r2SCAN+rVV10 on rescaled rev-vdW-DF2 geometries gives a layer of atomic H on the Mo(110) surface (14.3 H atoms/nm²) (remark: the same calculation in rev-vdW-DF2 missed its lab check on pure metals) a mean adsorption energy per H atom (H taken from gaseous ½ H2, negative if exothermic) of -0.80 eV.